Calculated properties

At the r2SCAN+rVV10 level, La1 Nd2 O12 Ta3 [#36] shows a bulk modulus B0 of 142 GPa.
According to DFT (PBE), hafnium monoboride [#55] has a bulk modulus B0 of 181 GPa.